First-principles data

Compound & Space group & Method & Remark & top zone-centre optical mode [cm⁻¹] \\
\hline
ZrNb2MoN4 & P3m1 & PET-OMat-S (machine-learned potential) & without LO-TO splitting & 523 \\